Relaxed structures from a DFT study of these cases:
- a regular Si-Si bond with added 2 F near the interface of SiO2 on Si0.5Ge0.5(001) strained to Si
- a regular Si-Si bond near the interface of SiO2 on Si0.5Ge0.5(001) strained to Si

They can include metastable forms and reference structures, such as a clean host or a free molecule. Learned potentials proposed many of the starting structures, and made any amorphous part.

A periodic cell (F2Ge44H6O69Si89), relaxed in r2SCAN:
210
Lattice="10.8886 0 0 0 10.8886 0 0.5626 0.159 30.5215" pbc="T T T"
O 2.851 8.138 0.138
O 8.375 2.646 0.25
Si 1.678 7.067 0.589
Si 3.918 9.302 0.624
Si 1.296 1.214 0.725
Si 4.371 4.127 0.654
Si 7.478 7.319 0.728
Si 9.11 9.073 0.713
Si 7.271 1.531 0.763
Si 9.445 3.762 0.827
Si 2.772 5.373 1.868
Ge 0.106 8.202 1.942
Ge 5.604 8.197 1.917
Ge 5.7 2.766 2.044
Si 8.291 5.466 1.964
Si 2.793 10.844 2
Si 8.258 10.785 2.092
Ge 0.101 2.626 2.173
Ge 4.203 1.346 3.345
Ge 4.19 6.734 3.28
Si 1.518 4.059 3.395
Si 7.009 4.123 3.445
Ge 9.689 6.749 3.4
Si 1.466 9.51 3.406
Ge 9.61 1.225 3.52
Si 6.86 9.512 3.459
Si 2.849 8.128 4.71
Si 2.866 2.717 4.765
Si 8.301 2.712 4.815
Ge 0.138 5.355 4.834
Ge 5.532 5.386 4.787
Si 8.274 8.135 4.761
Ge 5.507 10.845 4.847
Ge 0.119 10.761 4.892
Ge 1.524 1.324 6.184
Ge 6.946 1.34 6.209
Si 4.178 4.035 6.192
Si 9.635 4.005 6.223
Ge 1.543 6.771 6.182
Ge 6.94 6.757 6.182
Si 9.586 9.428 6.218
Si 4.127 9.451 6.184
Ge 5.559 2.718 7.605
Ge 11.014 2.668 7.619
Si 8.255 5.33 7.575
Si 2.845 5.362 7.589
Ge 5.538 8.134 7.587
Ge 10.997 8.115 7.594
Si 2.801 10.786 7.582
Si 8.266 10.792 7.589
Ge 4.154 1.292 8.941
Ge 9.613 1.255 9.014
Si 1.521 4.013 8.979
Si 6.954 4.01 9.029
Ge 4.164 6.736 9.023
Ge 9.598 6.702 8.958
Si 1.465 9.464 9.001
Si 6.931 9.456 8.979
Ge 10.982 5.308 10.342
Si 8.265 8.086 10.349
Ge 5.526 10.796 10.331
Si 8.268 2.624 10.417
Si 2.85 2.666 10.364
Ge 5.572 5.347 10.427
Si 2.779 8.124 10.396
Ge 10.989 10.761 10.457
Si 4.128 9.509 11.728
Ge 6.889 1.222 11.802
Ge 1.543 1.296 11.803
Si 4.176 3.978 11.782
Si 9.65 3.965 11.756
Ge 1.423 6.7 11.773
Ge 6.973 6.739 11.831
Si 9.566 9.375 11.791
Si 2.802 5.316 13.115
Ge 5.499 8.199 13.1
Ge 5.523 2.631 13.217
Ge 11.048 2.683 13.191
Si 8.341 5.273 13.162
Ge 10.883 8.009 13.232
Si 8.171 10.639 13.172
Si 2.885 10.822 13.227
Ge 9.564 1.205 14.389
Ge 4.127 6.756 14.428
Si 6.977 3.958 14.525
Si 1.51 9.375 14.452
Si 1.558 4.035 14.61
Si 6.833 9.351 14.686
Ge 4.199 1.301 14.761
Ge 9.535 6.594 14.761
Si 10.843 10.578 15.616
Ge 5.847 5.664 15.715
Si 8.352 2.585 15.872
Si 7.526 7.396 15.892
Si 2.806 8.099 15.916
Si 3.045 2.938 16.117
Ge 11.121 5.322 16.124
F 9.793 9.449 16.12
Ge 5.647 10.826 16.188
O 0.605 0.398 16.904
Si 10.055 3.492 17.187
Si 4.336 4.637 17.248
Si 3.979 9.539 17.324
Si 7.343 1.18 17.436
O 2.223 2.344 17.44
Si 1.849 6.562 17.406
Si 0.702 1.802 17.71
O 3.134 5.614 17.803
H 3.003 10.486 17.928
O 8.461 10.979 17.987
Ge 7.311 7.747 18.22
H 9.557 3.875 18.524
O 5.129 4.079 18.549
O 6.907 2.142 18.689
O 10.248 8.949 18.692
Si 8.719 9.523 18.667
O 1.271 7.161 18.815
Si 5.303 8.694 19.02
O 0.423 1.35 19.223
Si 6.402 3.526 19.374
O 7.581 4.656 19.447
O 9.773 6.418 19.603
Si 10.819 7.681 19.558
Si 8.163 6.15 19.803
O 5.728 10.067 19.838
O 4.721 7.646 20.14
F 8.441 9.73 20.227
Si 10.985 1.315 20.79
O 5.889 3.191 20.859
O 9.39 1.216 21.116
O 11.123 8.232 21.053
O 0.69 2.687 21.363
O 7.918 6.385 21.396
Si 5.634 10.518 21.399
O 0.777 10.852 21.392
O 4.671 0.912 21.517
O 3.317 3.124 21.523
Si 4.77 2.498 21.801
Si 4.6 7.746 21.757
O 1.616 5.048 22.029
O 7.071 10.93 21.993
O 3.084 7.343 22.14
Si 11.029 9.515 22.058
Si 8.639 0.309 22.25
Si 1.858 3.433 22.172
O 4.977 9.263 22.202
O 5.6 6.715 22.49
O 9.497 9.839 22.488
Si 7.1 6.196 22.782
Si 2.384 6.133 22.947
O 5.262 2.736 23.325
O 7.111 4.644 23.261
O 0.945 9.175 23.41
O 8.708 1.151 23.623
O 1.714 2.86 23.67
O 3.555 5.297 23.69
O 7.715 7.095 23.976
O 1.421 6.707 24.101
Si 6.275 3.628 24.214
H 2.193 3.268 24.399
Si 0.738 8.088 24.583
O 10.079 7.775 24.821
Si 8.074 1.282 25.086
O 7.191 2.641 25.105
Si 3.965 5.181 25.238
O 5.43 4.521 25.269
Si 8.634 7.291 25.289
O 7.184 10.849 25.449
O 2.825 4.198 25.856
O 3.988 6.632 25.929
O 1.379 8.63 25.945
O 9.307 1.443 26.118
O 8.736 5.867 26.074
O 5.494 8.822 26.214
O 8.04 8.448 26.261
Si 6.911 9.594 26.447
H 2.836 10.659 26.39
O 0.773 2.69 26.66
Si 4.578 7.713 26.979
Si 2.196 9.503 27.027
Si 2.043 3.571 27.125
Si 10.181 2.258 27.193
O 9.402 3.646 27.524
Si 8.975 5.213 27.536
O 3.339 8.512 27.649
O 3.1 2.621 27.887
O 6.91 10.203 27.95
O 5.252 4.183 27.959
O 1.608 4.806 28.058
O 5.443 6.867 28.068
O 1.173 10.032 28.164
O 5.372 1.476 28.264
O 10.168 6.07 28.255
O 10.393 1.232 28.438
O 7.596 5.328 28.364
Si 4.553 2.837 28.551
Si 6.017 5.459 28.632
Si 6.143 0.255 29.01
Si 0.584 5.54 29.063
Si 11.014 10.787 29.133
O 9.89 9.732 29.658
O 1.418 6.724 29.775
H 7.731 7.256 29.821
O 5.08 10.231 29.828
O 7.237 0.932 29.974
O 4.401 3.122 30.139
O 10.941 4.449 30.121
H 2.413 2.191 30.172
O 5.746 5.378 30.236
O 0.848 0.31 30.516

A periodic cell (F2Ge44H6O69Si89), relaxed in r2SCAN:
210
Lattice="10.8886 0 0 0 10.8886 0 0.5626 0.159 30.5215" pbc="T T T"
O 2.868 8.166 0.129
O 8.388 2.676 0.257
Si 4.413 4.147 0.649
Si 1.692 7.094 0.578
Si 3.937 9.33 0.618
Si 1.319 1.267 0.71
Si 9.149 9.112 0.746
Si 7.295 1.552 0.773
Si 9.452 3.799 0.837
Si 7.511 7.361 0.754
Si 2.808 5.406 1.861
Ge 5.632 8.247 1.931
Si 8.323 5.511 1.992
Ge 0.152 8.243 1.961
Si 2.819 10.893 1.989
Ge 5.741 2.809 2.063
Si 8.299 10.832 2.118
Ge 0.121 2.667 2.175
Ge 4.221 6.777 3.29
Ge 4.232 1.394 3.353
Si 1.551 4.103 3.397
Ge 9.729 6.802 3.424
Si 1.511 9.566 3.417
Ge 9.644 1.283 3.548
Si 7.044 4.174 3.472
Si 6.896 9.563 3.478
Si 2.9 8.191 4.728
Si 2.91 2.778 4.779
Si 8.349 2.781 4.847
Ge 5.577 5.453 4.816
Si 8.326 8.205 4.788
Ge 0.192 5.415 4.85
Ge 0.177 10.83 4.909
Ge 5.552 10.911 4.864
Ge 1.577 1.395 6.215
Ge 6.992 1.41 6.232
Si 4.223 4.099 6.217
Ge 1.596 6.837 6.201
Ge 6.995 6.834 6.213
Si 4.181 9.52 6.209
Si 9.65 9.507 6.246
Si 9.689 4.08 6.253
Ge 5.618 2.796 7.636
Si 2.904 5.441 7.618
Si 8.324 5.422 7.611
Ge 0.181 8.197 7.622
Ge 5.605 8.225 7.623
Si 2.869 10.866 7.615
Si 8.338 10.887 7.615
Ge 0.19 2.757 7.654
Ge 4.223 1.372 8.986
Si 1.583 4.105 9.024
Ge 4.233 6.816 9.05
Ge 9.674 6.799 9.001
Si 1.546 9.541 9.039
Si 7.013 9.558 9.008
Ge 9.67 1.366 9.059
Si 7.012 4.107 9.054
Si 2.93 2.769 10.404
Ge 11.069 5.426 10.401
Si 2.889 8.216 10.444
Si 8.333 8.188 10.387
Ge 5.637 10.909 10.378
Si 8.339 2.772 10.467
Ge 5.64 5.439 10.468
Ge 11.055 10.849 10.468
Ge 1.615 1.378 11.803
Si 4.25 4.084 11.844
Si 9.696 4.138 11.829
Ge 1.544 6.799 11.84
Si 9.631 9.488 11.822
Si 4.294 9.569 11.771
Ge 6.96 1.39 11.863
Ge 7.044 6.835 11.873
Ge 11.119 2.802 13.157
Si 2.928 5.426 13.223
Ge 10.978 8.133 13.245
Ge 5.638 8.265 13.223
Si 8.259 10.801 13.197
Si 3.034 10.923 13.176
Ge 5.606 2.801 13.331
Si 8.401 5.465 13.293
Ge 9.642 1.381 14.397
Si 1.676 9.488 14.372
Si 1.605 4.088 14.617
Ge 4.265 6.858 14.602
Si 7.057 4.151 14.69
Si 6.963 9.532 14.74
Ge 4.244 1.384 14.781
Ge 9.622 6.829 14.862
Si 11.09 10.81 15.485
Si 8.393 2.677 15.939
Ge 5.746 5.604 16.046
Si 2.785 8.165 15.951
F 10.165 9.581 15.988
Ge 11.134 5.359 16.085
Si 2.984 2.905 16.151
Ge 5.647 10.885 16.206
Si 8.107 8.158 16.288
O 0.719 0.529 16.87
Si 10.086 3.58 17.244
Si 4.207 4.487 17.299
Si 3.932 9.619 17.323
Si 7.372 1.185 17.421
Si 1.831 6.528 17.396
O 2.227 2.412 17.552
Si 0.705 1.877 17.761
O 3.083 5.565 17.84
Ge 6.696 7.025 17.807
O 8.576 0.153 17.898
H 3.012 10.604 17.949
Si 8.86 9.441 18.074
O 5.022 3.912 18.588
H 9.635 4.001 18.584
O 10.328 8.968 18.608
O 6.856 2.007 18.73
O 1.167 7.029 18.797
Si 5.151 8.519 18.922
O 0.4 1.358 19.239
Si 6.314 3.377 19.399
O 9.529 6.48 19.393
F 8.026 9.069 19.412
O 7.533 4.454 19.489
Si 10.706 7.62 19.457
Si 7.963 6.033 19.654
O 5.629 9.869 19.748
O 4.572 7.507 20.079
Si 10.9 1.201 20.778
O 5.783 3.055 20.876
O 9.29 1.061 21.004
O 11.043 8.061 20.976
O 7.748 6.359 21.246
Si 5.536 10.358 21.29
O 0.68 10.706 21.312
O 4.595 0.764 21.454
O 0.559 2.52 21.502
O 3.199 2.945 21.561
Si 4.475 7.622 21.697
Si 4.67 2.34 21.798
O 7.003 10.753 21.815
Si 10.924 9.358 21.942
Si 8.546 0.141 22.125
O 1.521 4.898 22.075
O 2.966 7.216 22.099
O 4.865 9.138 22.131
Si 1.762 3.284 22.244
O 9.345 9.623 22.214
O 5.486 6.612 22.444
Si 7.003 6.114 22.67
Si 2.295 6.017 22.947
O 7.024 4.55 23.119
O 5.193 2.589 23.313
O 0.801 9.077 23.329
O 8.676 0.91 23.535
O 3.492 5.212 23.681
O 1.667 2.757 23.763
O 7.65 6.977 23.884
Si 6.24 3.53 24.115
O 1.347 6.63 24.095
H 2.174 3.191 24.457
Si 0.645 8.016 24.533
O 9.986 7.711 24.767
Si 8.099 1.206 25.002
O 7.236 2.573 24.951
O 5.426 4.422 25.197
Si 3.977 5.122 25.208
Si 8.542 7.208 25.214
O 7.188 10.821 25.464
O 2.843 4.178 25.888
O 4.059 6.59 25.862
O 1.288 8.603 25.876
O 9.364 1.446 25.985
O 8.678 5.801 26.023
O 7.941 8.363 26.189
O 5.43 8.861 26.246
H 2.814 10.574 26.331
Si 6.886 9.565 26.448
O 0.792 2.694 26.697
Si 4.553 7.683 26.95
Si 2.138 9.438 26.966
Si 10.175 2.237 27.133
Si 2.073 3.557 27.164
O 9.365 3.607 27.475
Si 8.974 5.185 27.491
O 3.251 8.409 27.586
O 3.14 2.602 27.911
O 5.288 4.182 27.943
O 5.435 6.863 28.046
O 6.949 10.174 27.954
O 1.665 4.792 28.11
O 1.139 9.999 28.11
O 10.207 6.032 28.159
O 5.436 1.478 28.25
O 10.338 1.188 28.365
O 7.623 5.351 28.361
Si 4.606 2.831 28.549
Si 6.038 5.468 28.617
Si 6.187 0.248 29.007
Si 0.595 5.553 29.047
Si 11.021 10.792 29.093
O 9.921 9.754 29.689
O 1.399 6.753 29.777
H 7.78 7.287 29.844
O 5.101 10.238 29.811
O 7.265 0.923 29.995
O 4.481 3.119 30.14
O 10.913 4.49 30.111
H 2.456 2.308 30.22
O 5.77 5.401 30.222
O 0.912 0.384 30.421

A periodic cell (F2Ge44H6O69Si89, charge +1, net moment 1 μB), relaxed in r2SCAN:
210
Lattice="10.8886 0 0 0 10.8886 0 0.5626 0.159 30.5215" pbc="T T T"
O 2.886 8.185 0.138
O 8.38 2.697 0.265
Si 4.396 4.123 0.618
Si 1.724 7.103 0.585
Si 3.958 9.345 0.623
Si 1.318 1.238 0.667
Si 9.156 9.081 0.749
Si 7.302 1.551 0.763
Si 7.5 7.356 0.768
Si 9.429 3.807 0.892
Si 2.817 5.403 1.851
Ge 5.63 8.252 1.943
Si 2.821 0.017 1.982
Ge 5.714 2.786 2.039
Si 8.288 5.513 2.024
Ge 0.153 8.228 1.962
Si 8.305 10.827 2.097
Ge 0.122 2.637 2.158
Ge 4.206 6.786 3.287
Ge 4.215 1.402 3.355
Si 1.537 4.104 3.373
Ge 9.712 6.81 3.427
Si 1.494 9.579 3.404
Ge 9.629 1.28 3.542
Si 6.991 4.171 3.465
Si 6.891 9.583 3.469
Si 2.879 8.205 4.714
Si 2.892 2.798 4.769
Si 8.322 2.789 4.825
Ge 0.177 5.417 4.833
Ge 5.545 5.462 4.816
Si 8.315 8.228 4.777
Ge 5.539 0.035 4.854
Ge 0.155 10.833 4.907
Ge 1.546 1.42 6.193
Ge 6.963 1.433 6.223
Si 4.187 4.124 6.22
Si 9.657 4.1 6.228
Ge 1.567 6.854 6.184
Ge 6.969 6.861 6.184
Si 4.155 9.541 6.189
Si 9.618 9.524 6.251
Ge 0.161 2.787 7.629
Ge 5.588 2.821 7.628
Si 2.868 5.472 7.615
Si 8.292 5.453 7.576
Ge 0.152 8.21 7.614
Ge 5.58 8.251 7.596
Si 2.839 10.895 7.586
Si 8.3 10.915 7.61
Ge 4.172 1.407 8.967
Ge 9.632 1.411 9.032
Si 1.539 4.135 9.013
Si 6.977 4.162 9.025
Ge 9.633 6.814 8.985
Ge 4.204 6.863 9.026
Si 1.511 9.581 9.009
Si 6.958 9.592 8.999
Ge 5.565 0.056 10.368
Si 2.886 2.805 10.395
Si 8.308 2.835 10.426
Ge 11.017 5.438 10.399
Ge 5.596 5.482 10.446
Si 8.295 8.221 10.354
Si 2.861 8.273 10.411
Ge 11.029 10.907 10.432
Ge 1.562 1.428 11.808
Ge 6.889 1.486 11.783
Si 4.2 4.135 11.825
Ge 1.517 6.846 11.771
Ge 6.998 6.886 11.841
Si 4.204 9.641 11.79
Si 9.593 9.551 11.758
Si 9.66 4.143 11.852
Ge 10.971 8.207 13.147
Si 8.189 10.891 13.066
Si 2.941 0.112 13.237
Ge 11.08 2.807 13.228
Si 2.846 5.465 13.185
Ge 5.576 8.316 13.181
Ge 5.55 2.849 13.308
Si 8.342 5.501 13.258
Ge 9.517 1.355 14.418
Si 1.573 9.513 14.419
Ge 4.18 6.909 14.528
Si 6.881 9.707 14.598
Si 1.574 4.152 14.657
Si 7.005 4.186 14.663
Ge 9.674 6.876 14.708
Ge 4.17 1.509 14.822
Si 11.127 0.092 15.53
Si 8.363 2.737 15.946
Si 2.794 8.242 15.943
Si 8.238 8.363 15.923
Ge 5.7 5.696 15.959
Ge 11.099 5.465 16.085
Ge 5.605 0.11 16.186
Si 3.001 3.09 16.254
O 1.046 1.142 16.435
F 10.652 10.062 17.018
Si 10.023 3.714 17.263
Si 3.993 9.65 17.335
Si 7.294 1.302 17.445
Si 4.197 4.708 17.4
Si 1.774 6.687 17.382
Ge 6.825 7.228 17.388
Si 9.101 9.615 17.635
Si 0.768 2.112 17.732
O 2.267 2.745 17.745
O 3.027 5.763 17.913
O 8.383 0.136 17.965
H 3.062 10.578 18.045
H 9.463 4.114 18.564
O 0.984 7.353 18.649
O 6.882 2.258 18.706
O 5.011 4.146 18.697
Si 5.369 8.515 18.812
O 9.651 8.834 18.928
O 0.353 1.189 18.997
Si 6.312 3.581 19.471
O 7.443 4.762 19.61
Si 10.594 7.655 19.583
O 6.025 9.802 19.613
O 9.698 6.303 19.748
O 4.767 7.501 19.943
F 7.464 7.348 20.206
Si 8.238 5.96 20.359
Si 11.022 1.263 20.61
O 5.867 3.124 20.939
O 9.444 1.237 21.011
O 11.132 8.201 20.997
O 0.793 2.652 21.06
Si 5.779 10.348 21.132
O 4.752 0.709 21.186
O 0.806 10.82 21.268
O 3.331 2.858 21.603
Si 4.773 7.578 21.573
O 7.168 10.905 21.691
Si 4.792 2.229 21.762
O 1.773 4.977 21.854
O 8.297 5.722 21.942
O 3.262 7.24 22.033
O 5.191 9.096 21.985
Si 11.033 9.504 21.963
Si 8.672 0.324 22.121
Si 1.859 3.354 22.051
O 5.793 6.514 22.239
O 9.463 9.804 22.222
Si 2.482 6.068 22.821
Si 7.082 5.908 23.013
O 5.301 2.252 23.295
O 0.853 9.18 23.367
O 8.669 1.075 23.542
O 1.449 2.871 23.533
O 6.801 4.437 23.581
O 3.591 5.226 23.653
O 1.435 6.691 23.872
O 7.526 6.928 24.18
Si 6.057 3.229 24.343
H 1.734 3.345 24.322
Si 0.681 7.993 24.461
O 10.016 7.625 24.653
Si 8.126 1.12 25.061
O 7.091 2.353 25.211
Si 3.854 5.016 25.226
Si 8.643 7.147 25.337
O 4.999 3.896 25.357
O 7.376 10.609 25.409
O 2.49 4.377 25.828
O 4.236 6.437 25.877
O 1.299 8.457 25.865
O 9.394 1.399 26.021
O 8.837 5.71 26.068
O 5.583 8.727 26.231
H 2.801 10.467 26.255
O 8.138 8.28 26.386
Si 7.017 9.455 26.492
O 0.802 2.623 26.731
Si 4.66 7.589 26.939
Si 2.168 9.326 26.925
Si 10.197 2.166 27.189
Si 2.047 3.556 27.152
O 3.328 8.323 27.503
O 9.407 3.535 27.578
Si 9.074 5.126 27.557
O 3.275 2.662 27.685
O 6.982 10.171 27.947
O 5.469 4.163 27.955
O 5.512 6.836 28.102
O 1.186 9.89 28.089
O 5.457 1.461 28.246
O 10.319 5.988 28.165
O 1.715 4.648 28.28
O 10.381 1.091 28.39
O 7.738 5.379 28.424
Si 4.668 2.85 28.478
Si 6.148 5.456 28.666
Si 6.214 0.241 28.998
Si 0.66 5.53 29.114
Si 11.075 10.684 29.085
O 9.96 9.665 29.681
O 1.474 6.762 29.765
O 5.136 10.233 29.814
H 7.763 7.305 29.858
O 7.297 0.923 29.976
H 2.413 2.267 30.136
O 4.419 3.16 30.058
O 10.908 4.572 30.225
O 5.838 5.369 30.261
O 0.973 0.274 30.413

A periodic cell (F2Ge44H6O69Si89, charge +2), relaxed in r2SCAN:
210
Lattice="10.8886 0 0 0 10.8886 0 0.5626 0.159 30.5215" pbc="T T T"
O 2.883 8.19 0.142
O 8.38 2.699 0.269
Si 1.317 1.231 0.65
Si 4.397 4.123 0.603
Si 1.723 7.103 0.572
Si 3.96 9.347 0.613
Si 9.15 9.08 0.735
Si 7.303 1.55 0.753
Si 7.496 7.35 0.759
Si 9.432 3.81 0.885
Si 2.82 5.405 1.85
Ge 5.63 8.249 1.938
Si 2.822 0.019 1.976
Ge 5.71 2.784 2.032
Si 8.287 5.513 2.026
Ge 0.147 8.227 1.955
Ge 0.131 2.635 2.148
Si 8.309 10.826 2.097
Ge 4.216 1.4 3.348
Ge 4.208 6.786 3.28
Si 1.54 4.103 3.363
Ge 9.714 6.81 3.422
Si 1.495 9.576 3.388
Ge 9.636 1.284 3.529
Si 6.989 4.166 3.454
Si 6.893 9.579 3.461
Si 2.879 8.204 4.715
Si 2.894 2.796 4.77
Si 8.323 2.786 4.827
Ge 0.18 5.414 4.831
Ge 5.549 5.464 4.816
Si 8.316 8.225 4.781
Ge 5.541 0.034 4.851
Ge 0.16 10.829 4.904
Ge 1.548 1.416 6.188
Ge 6.966 1.426 6.218
Si 4.191 4.123 6.212
Si 9.66 4.099 6.222
Ge 1.569 6.849 6.18
Ge 6.973 6.856 6.184
Si 4.159 9.54 6.184
Si 9.621 9.525 6.245
Ge 0.161 2.781 7.63
Ge 5.593 2.819 7.628
Si 8.299 5.45 7.584
Si 2.872 5.47 7.619
Ge 0.157 8.206 7.615
Ge 5.58 8.247 7.597
Si 2.845 10.892 7.592
Si 8.304 10.914 7.617
Ge 4.175 1.41 8.965
Ge 9.635 1.411 9.034
Si 1.541 4.129 9.009
Si 6.979 4.156 9.026
Ge 9.639 6.816 8.986
Ge 4.207 6.861 9.026
Si 1.512 9.579 9.007
Si 6.96 9.587 8.996
Ge 5.571 0.054 10.372
Si 2.887 2.8 10.4
Si 8.31 2.831 10.439
Ge 11.025 5.435 10.404
Ge 5.599 5.481 10.45
Si 8.297 8.219 10.36
Si 2.862 8.268 10.417
Ge 11.034 10.906 10.436
Ge 1.563 1.425 11.811
Ge 6.89 1.479 11.791
Si 4.203 4.132 11.824
Ge 1.522 6.843 11.777
Ge 7.002 6.881 11.842
Si 4.202 9.643 11.787
Si 9.598 9.55 11.759
Si 9.666 4.141 11.854
Si 8.196 10.883 13.079
Si 2.945 0.11 13.246
Ge 11.082 2.804 13.235
Si 2.851 5.456 13.195
Ge 10.975 8.203 13.152
Ge 5.58 8.314 13.186
Ge 5.551 2.845 13.311
Si 8.347 5.502 13.265
Ge 9.517 1.358 14.425
Si 1.573 9.513 14.421
Ge 4.169 6.926 14.527
Si 6.872 9.707 14.606
Si 1.572 4.15 14.664
Si 7.006 4.186 14.66
Ge 9.678 6.874 14.714
Ge 4.166 1.514 14.826
Si 11.128 0.093 15.537
Si 8.237 8.355 15.943
Si 8.363 2.74 15.952
Ge 5.7 5.694 15.966
Si 2.788 8.246 15.955
Ge 11.102 5.465 16.092
Ge 5.607 0.122 16.188
Si 2.998 3.091 16.265
O 1.052 1.139 16.44
F 10.644 10.059 17.012
Si 10.024 3.715 17.269
Si 4.003 9.654 17.329
Si 4.191 4.709 17.411
Si 1.77 6.69 17.395
Ge 6.791 7.243 17.367
Si 7.294 1.308 17.453
Si 0.767 2.106 17.741
Si 9.099 9.619 17.652
O 2.265 2.744 17.752
O 3.026 5.767 17.919
O 8.38 0.14 17.968
H 3.084 10.574 18.066
H 9.466 4.118 18.57
O 6.878 2.262 18.708
O 5.012 4.149 18.699
O 0.98 7.36 18.654
Si 5.366 8.514 18.829
O 9.653 8.84 18.94
O 11.234 1.179 18.996
Si 6.314 3.587 19.478
O 7.447 4.767 19.597
Si 10.595 7.659 19.598
O 6.018 9.805 19.611
O 9.697 6.308 19.748
O 4.755 7.501 19.947
F 7.457 7.344 20.178
Si 8.237 5.962 20.359
Si 11.024 1.262 20.614
O 5.872 3.133 20.945
O 9.447 1.239 21.014
O 0.802 2.655 21.043
O 11.134 8.203 21.008
Si 5.779 10.354 21.137
O 4.758 0.718 21.182
O 0.811 10.821 21.271
O 3.335 2.867 21.598
Si 4.764 7.582 21.582
O 7.175 10.899 21.683
Si 4.794 2.236 21.765
O 1.77 4.981 21.851
O 8.29 5.729 21.939
Si 1.859 3.358 22.044
O 3.253 7.246 22.036
O 5.186 9.101 21.983
Si 11.039 9.508 21.974
Si 8.674 0.326 22.125
O 5.79 6.519 22.236
O 9.469 9.809 22.231
Si 2.476 6.069 22.823
Si 7.076 5.912 23.015
O 5.301 2.254 23.297
O 0.861 9.183 23.376
O 8.662 1.082 23.542
O 1.444 2.866 23.521
O 6.797 4.442 23.584
O 3.589 5.229 23.651
O 1.429 6.688 23.875
O 7.522 6.934 24.179
Si 6.055 3.233 24.346
H 1.724 3.338 24.313
Si 0.68 7.992 24.465
O 10.014 7.631 24.652
Si 8.12 1.123 25.062
O 7.089 2.358 25.216
Si 3.85 5.018 25.224
Si 8.642 7.15 25.333
O 4.995 3.899 25.359
O 7.369 10.611 25.405
O 2.485 4.377 25.824
O 4.229 6.438 25.881
O 1.297 8.451 25.873
O 9.387 1.393 26.027
O 8.835 5.711 26.062
O 5.58 8.727 26.229
H 2.796 10.467 26.251
O 8.136 8.281 26.386
Si 7.015 9.454 26.485
O 0.8 2.616 26.726
Si 4.657 7.591 26.938
Si 2.169 9.325 26.924
Si 2.044 3.55 27.143
Si 10.195 2.165 27.185
Si 9.073 5.127 27.549
O 3.33 8.328 27.509
O 9.41 3.536 27.579
O 3.273 2.658 27.68
O 6.983 10.169 27.944
O 5.466 4.165 27.954
O 5.509 6.84 28.104
O 1.189 9.891 28.093
O 5.46 1.465 28.247
O 10.316 5.99 28.162
O 1.711 4.637 28.28
O 10.381 1.097 28.395
O 7.739 5.379 28.423
Si 4.665 2.851 28.469
Si 6.149 5.458 28.658
Si 6.216 0.24 28.988
Si 0.66 5.53 29.101
Si 11.072 10.684 29.077
O 9.953 9.663 29.674
O 1.48 6.761 29.754
H 7.764 7.293 29.85
O 5.138 10.235 29.811
O 7.3 0.916 29.976
H 2.409 2.252 30.112
O 4.41 3.161 30.053
O 10.91 4.586 30.23
O 5.842 5.369 30.258
O 0.959 0.264 30.422
